[RPBE on r²SCAN geometries] hexagonal NbSi₂ (space group P6₂22, No. 180), iron hopping between interstitial positions: local magnetic moment on Fe in the most stable configuration = 0.26 μB